Computed values

Formula  Space group  System  Method  Mean density of states in a window of roughly ±0.4 eV centred on EF [states/eV per atom]
SrMg9Y2  C2/m  Cd substituting for Mg (site 2 of 3), 1 in 27  optPBE-vdW  0.826